Computed values

| formula | space group | theory | result |
|---|---|---|---|
| RhTiAs(112) surface | Pnma, No. 62 | r2SCAN meta-GGA | surface energy γ 1.61 J/m² |
| Ga0.3125In0.6875As–AlSb heterointerface (substrate: GaSb(110)) | - | HSE06 + SOC | conduction band lineup (AlSb measured from Ga0.3125In0.6875As) 1.49 eV; valence band lineup (Ga0.3125In0.6875As measured from AlSb) -0.139 eV; calculated E_g(Ga0.3125In0.6875As) 0.0788 eV; calculated E_g(AlSb) 1.43 eV |